Calculated properties

Q: What does r2SCAN meta-GGA give for TaAs3 (C2/m)?
A: The K0 is 116 GPa.

Q: What does r2SCAN meta-GGA give for CoPdGe (Cmcm)?
A: The K0 is 160 GPa.

Q: What does r2SCAN meta-GGA give for CuBO3 (R-3c)?
A: The K0 is 183 GPa.

Q: What does r2SCAN+U give for LaCuO3 (C2/m)?
A: The K0 is 121 GPa.

Task: estimate the r2SCAN meta-GGA result for Mn5C2 (C2/c).
Answer: K0 139 GPa

Task: estimate the r2SCAN+rVV10 result for MnNH (P4/nmm).
Answer: K0 44 GPa

Q: What does r2SCAN meta-GGA give for Lu2RuCd (Pm-3m)?
A: The K0 is 96 GPa.

Task: estimate the r2SCAN meta-GGA result for ScMnNi (Imma).
Answer: K0 111 GPa

Task: estimate the r2SCAN+rVV10 result for K2Si2O5·10H2O (C2).
Answer: K0 33 GPa

Q: What does r2SCAN+U give for vanadium(II) phosphate (C2/m)?
A: The K0 is 154 GPa.

Task: estimate the r2SCAN+U result for Cu3Ir4O12 (Im-3).
Answer: K0 239 GPa

Q: What does r2SCAN+rVV10 give for Ag4Hg3Sn2Se9 (P1)?
A: The K0 is 35 GPa.

Q: What does r2SCAN meta-GGA give for TaNb4Mn4P4 (I4/m)?
A: The K0 is 189 GPa.

Q: What does r2SCAN meta-GGA give for Si3B22C4 (P1)?
A: The K0 is 216 GPa.

Task: estimate the r2SCAN meta-GGA result for Mg2Pd3F15 (P-1).
Answer: K0 40 GPa

Task: estimate the r2SCAN+rVV10 result for Cd2AlAsS2 (R3m).
Answer: K0 67 GPa

Q: What does r2SCAN+rVV10 give for In2WO6 (P321)?
A: The K0 is 171 GPa.

Q: What does r2SCAN meta-GGA give for Na3FeSc2Ir2O9 (P6_3/mmc)?
A: The K0 is 137 GPa.

Task: estimate the r2SCAN meta-GGA result for CoIr (Pnma).
Answer: K0 267 GPa

Task: estimate the DFT (PBEsol) result for YMnC2 (Amm2).
Answer: K0 163 GPa

Q: What does r2SCAN meta-GGA give for TiMnSi2 (Pbam)?
A: The K0 is 156 GPa.

Task: estimate the r2SCAN+rVV10 result for ZrSe2S (Pnma).
Answer: K0 41 GPa

Task: estimate the r2SCAN+rVV10 result for PaSn (Fm-3m) (no spin).
Answer: K0 91 GPa

Task: estimate the r2SCAN+rVV10 result for FrNdHgPoTe2 (Cmcm).
Answer: K0 20 GPa